Calculated properties

We ran r2SCAN on pyrochlore lanthanum dititanate (space group Fd-3m) (remark: without LO-TO splitting) and found that its highest zone-center phonon is 716 cm-1.